Sr4SbAsBr2 [I-4m2] / r2SCAN / speed of sound (shear waves, polycrystal): 2.092 km/s / θD from elastic constants: 211.3 K
BaCaMgAu2 [I-4m2], neutral Ba vacancy, 25-atom cell / r2SCAN+SOC / N(E) within ~0.4 eV of EF: 0.554 states/eV per atom